CuBC4N4 (P-43m), -1.2% biaxial strain in the (111) plane by PBEsol -> lowest optical-branch frequency at the BZ center (negative for an imaginary mode) 80.87 1/cm, one-third of the trace of the high-frequency dielectric tensor 3.282, long-wavelength refractive index n_∞ averaged over polarisation directions 1.812, optical anisotropy Δn (n_e − n_o) 0.019
LaCuZnGa2 (I-4m2) by AM05 -> lowest optical-branch frequency at the BZ center (negative for an imaginary mode) 46.06 1/cm